At the rev-vdW-DF2 level, the band of the antisymmetric deformation of CH3 bonded to N (4 modes per cell) at the reacting site before the step O-H* + O-SiMe2(NMe2)* → (O)2SiMe2* + HNMe2 (earlier: SiMe2(NMe2)2 binds at O-H and loses NMe2 as HNMe2) on amorphous SiO2 with 4.1 OH per nm² (1.5 nm² cell) (remark: not checked against measurements; one small patch, and a learned potential made the glass) shows an out-of-plane IR intensity per cell of 6.8 km/mol.

At the HSE06 on r2SCAN geometries level, an H atom (of a hydroxyl; nearest O at 0.983 and 2.11 Å; its O has Ga at 2.00 Å (which has 4 O), Zn at 2.04 Å (4 O), Zn at 2.10 Å (4 O)) at interstitial H (charge +1; as a hydroxyl; nearest metals Ga at 2.4 Å, Zn at 2.4 Å, Zn at 2.6 Å, Zn at 2.9 Å and Zn at 3.2 Å) in amorphous InGaZnO4 (cooled at 270 K/ps) (remark: such values missed their lab check, which had only other elements; a learned potential made the glass) shows a ²H quadrupolar coupling constant (C_Q) of 0.246 MHz and a quadrupolar asymmetry parameter η$_{Q}$ of 0.08.

At the optB88-vdW//r2SCAN+rVV10 level, the reaction Mo(C6H6)2 → Mo(C6H6)* + C6H6 at a full inhibitor layer of bis(dimethylamino)dimethylsilane (bound by SiMe2(NMe2)2 + H* → SiC4H12N* + C2H7N; 1.8 per nm²) on a-Al$_{2}$O$_{3}$ with an OH site density of 7.2 sites/nm² (A = 1.11 nm² per cell) (remark: not checked against measurements; a structure isn't fully relaxed; from a constrained structure, not a true saddle; one patch of a glass that a learned potential made; the slab has a lower form) shows a transition-state level, with the zero of energy at the separated reactants of 0.81 eV and a change in transition-state energy on inhibition, inhibited minus uninhibited, most favourable site on each surface of 0.18 eV.

At the r2SCAN+rVV10 level, SiH4 adsorbed on Si(100)-(2×1) with Cl-Si-Si-Cl surface dimers (one Cl per dimer atom) (A = 1.18 nm² per cell) shows a dipole moment change per cell upon adsorption (positive end outward = positive) of 0.00 e Å, a ZPE correction to the adsorption energy of 0.02 eV and an entropy change on adsorption (harmonic approximation, 250 °C, 1 bar) of -89 J/(mol K).